Computed values

harmonic transition-state theory on rev-vdW-DF2 run on RuO4(ads) → RuO3(ads) + O(ads) on Ru(0001) at a CH3 precoverage of 5.9 nm⁻², 1.02 nm² surface supercell (remark: this method missed its lab check on clean surfaces' barriers; any barrier to entering the layer is left out; may be too fast, as any rise to the separated fragments isn't counted) finished: log10 of the probability of reaction per impinging gas molecule at 300 °C, provided the layer does not block it = 0.0
harmonic transition-state theory on rev-vdW-DF2 run on the reaction SiH(CH3)3* → Si(CH3)3* + H* on Mo(110) precovered with 2.3 (Cp) per nm², 1.75 nm² cell (remark: this method missed its lab check on clean surfaces' barriers; any barrier to entering the layer is left out; may be too fast, as any rise to the separated fragments isn't counted) finished: log10 of the probability of reaction per impinging gas molecule at 300 °C, provided the layer does not block it = -0.1